First-principles data

Y8InS4 in I4/m | r2SCAN+rVV10 | interband part of Im ε(ω) at a photon energy of 3 eV: 7.8 | interband part of Im ε(ω) at a photon energy of 5 eV: 5.3